First-principles data

According to r²SCAN+rVV10, a N3≡Ga• dangling bond near the SiO2/GaN polar-face interfaces (0.7 Å into the GaN from interface 1, the Ga face, (0001), of GaN against SiO2, total charge 0, reaction: Ga• + HCl → Ga-Cl + H) (remark: one path at one site in one model; the released atom ends up bonded, not free; an end point may not be fully relaxed; the path dips below its start; not checked against measurements) has a ΔE_rxn of 0.50 eV.